Simulation summary

When the reaction C2F3O2* + H* → CF3COOH at a full inhibitor layer of CF3COOH (bound by CF3COOH + OH* → C2O2F3* + H2O; 3.4 per nm²) on amorphous SiO2 with 4.1 OH per nm² (1.45 nm² cell) is calculated with transition-state theory on r²SCAN+rVV10 (remark: this method missed its lab check on layers' densities and losses; one patch of a glass that a learned potential made; the adsorbed product is no minimum; the slab has a lower form), the Arrhenius activation energy of desorption of the gaseous product (250 °C) is 0.63 eV, the log10 of the prefactor of desorption of the gaseous product in s⁻¹ (250 °C) is 17.2 and the log10 of the rate constant of desorption of the gaseous product in s⁻¹ (250 °C) is 11.1.